formula & symmetry & system & functional & remark & result \\
\hline
Ga4N2PAs & Cm & (010) surface, 7.1 Å film & PBEsol & - & electron affinity (EA) 4.34 eV \\
trigonal Ta$_4$Al$_2$CN & No. 164 & - & SevenNet-0 (machine-learned potential) & - & ΔH$_f$ -0.64 eV per atom \\
InGa4P2Sb3 & Cm & As substituting for Sb (next to 2 Ga and 2 In), 1 in 9 & SevenNet-l3i5 (machine-learned potential) & - & substitution energy E$_{sub}$ -0.47 eV \\
orthorhombic Zr$_5$Ti$_5$Ge$_6$ & No. 38 & neutral Zr-site vacancy (next to 5 Ge, 5 Ti and 5 Zr), 32-atom cell, from the pure elements & HSE06 & doubtful: it includes the strain energy of another functional's geometry & formation enthalpy 3.78 eV \\
(0 1 0) monoclinic ZrTiO$_4$ surface & No. 13 & 5.1 Å film & PBEsol+U & doubtful: it includes the strain energy of another functional's geometry & surface energy γ 0.75 J/m2 \\
(0 1 0) orthorhombic AgSn$_2$Se$_3$ surface & No. 71 & 5.7 Å film & LDA & - & workfunction 4.99 eV \\
monoclinic Ag$_5$Cu$_3$ & No. 8 & neutral Ag-site vacancy (site 2 of 4), 32-atom cell, Cu-rich & HSE06 & doubtful: it includes the strain energy of another functional's geometry & formation enthalpy 0.91 eV \\
orthorhombic ZrSnSe$_4$ & No. 31 & Ti replacing Zr, 1 in 4 & rev-vdW-DF2 & doubtful: it includes the strain energy of another functional's geometry & substitution energy E$_{sub}$ 0.76 eV \\